First-principles data

r²SCAN+rVV10 predicts that PdCs2Te2 (C2/m) has a density of 5.58 g/cc and a cohesive energy Ec of 3.19 eV atom⁻¹.
DFT (r2SCAN) gives GaLa2Ca (P4/mmm) a density of 5.28 g/cc, an energy above the lowest-energy combination of other phases of 158 meV per atom, a cohesive energy Ec of 3.43 eV atom⁻¹ and a density of states at the Fermi energy of 0.91 per eV per atom.
r²SCAN+rVV10 gives PdNiTe3 (P63mc) a density of 8.26 g/cc, an energy above the lowest-energy combination of other phases of 35 meV per atom, a cohesive energy Ec of 3.64 eV atom⁻¹ and a density of states at the Fermi energy of 0.62 per eV per atom.
DFT (r2SCAN) gives Zr6KSe8 (P-3) a density of 5.72 g/cc, an energy above the lowest-energy combination of other phases of 37 meV per atom, a cohesive energy Ec of 5.24 eV atom⁻¹ and a density of states at the Fermi energy of 0.50 per eV per atom.
DFT (r2SCAN) gives HgPdZr (Pnma) a density of 11.67 g/cc, an energy above the lowest-energy combination of other phases of 28 meV per atom, a cohesive energy Ec of 3.90 eV atom⁻¹ and a density of states at the Fermi energy of 0.43 per eV per atom.
DFT (r2SCAN) gives Zr6PtCd (F4132) a density of 8.39 g/cc, an energy above the lowest-energy combination of other phases of 9 meV per atom, a cohesive energy Ec of 5.47 eV atom⁻¹ and a density of states at the Fermi energy of 0.96 per eV per atom.
DFT (r2SCAN) gives BiLuO4 (P2/c) a density of 9.82 g/cc, an energy above the lowest-energy combination of other phases of -19 meV per atom and a cohesive energy Ec of 5.18 eV atom⁻¹.
DFT (r2SCAN) gives MgK2Te2 (Ibam) a density of 3.14 g/cc, an energy above the lowest-energy combination of other phases of -24 meV per atom and a cohesive energy Ec of 2.84 eV atom⁻¹.
r²SCAN+D4 predicts that Zr3N2S2 (R-3m) has a density of 5.43 g/cc, an energy above the lowest-energy combination of other phases of 171 meV per atom and a density of states at the Fermi energy of 0.29 per eV per atom.
DFT (r2SCAN) predicts that MoNb5Sb2 (P-4m2) has a density of 9.25 g/cc, an energy above the lowest-energy combination of other phases of -2 meV per atom, a cohesive energy Ec of 5.66 eV atom⁻¹ and a density of states at the Fermi energy of 0.37 per eV per atom.
DFT (r2SCAN) predicts that HfSiO4 (I41/amd) has a density of 6.95 g/cc, an energy above the lowest-energy combination of other phases of -40 meV per atom and a cohesive energy Ec of 7.18 eV atom⁻¹. In experiments on it, the density is 6.97 g/cm³ (zircon type (hafnon), synthetic).
DFT (r2SCAN) predicts that Cs2MgSi4Te8 (I-42m) has a density of 3.66 g/cc, an energy above the lowest-energy combination of other phases of 67 meV per atom and a cohesive energy Ec of 3.15 eV atom⁻¹.
DFT (r2SCAN) predicts that AlMg3Cu8GdSi3Te4Se12 (Pm) has a density of 5.11 g/cc, an energy above the lowest-energy combination of other phases of 76 meV per atom and a cohesive energy Ec of 3.68 eV atom⁻¹.
r²SCAN+rVV10 predicts that Sc11Te12Se6 (C2/m) has a density of 5.09 g/cc, a cohesive energy Ec of 4.65 eV atom⁻¹ and a density of states at the Fermi energy of 0.322 per eV per atom.
DFT (r2SCAN) gives BeTiC (P63/mmc) a density of 4.42 g/cc, an energy above the lowest-energy combination of other phases of 42 meV per atom, a cohesive energy Ec of 6.00 eV atom⁻¹ and a density of states at the Fermi energy of 0.14 per eV per atom.
DFT (r2SCAN) predicts that AgPHSF (P21/c) has a density of 3.66 g/cc, an energy above the lowest-energy combination of other phases of 58 meV per atom and a cohesive energy Ec of 3.25 eV atom⁻¹.